Calculated properties

With r2SCAN+D4+SOC, we obtain for a neutral S vacancy (site 4 of 5) in monoclinic Cd8S5Te3 (Cm, No. 8) (32 atoms per supercell, pure elements as reference) (remark: doubtful: it includes the strain energy of another functional's geometry) a defect formation energy of 3.21 eV.
With rSCAN, we obtain for tetragonal FeGaAl (I4mm, No. 107) a calculated minimum vertical band gap of 0.668 eV.
Calculations on P-site As in monoclinic H2MnPCO6 (C2/m, No. 12) (on 1 of 4 sublattice sites) with PBEsol+DMFT yield a largest persistent d-electron local moment in the paramagnet of 4.873 Bohr magnetons and a maximum instantaneous local moment of a d shell of 4.886 Bohr magnetons.
With DFT-HSE06, we obtain for Hf-site Zr in cubic Hf3Zn3N (Fd-3m, No. 227) (on 1 of 12 sublattice sites) a density of states within about 0.4 eV of the Fermi energy of 0.494 states/eV per atom.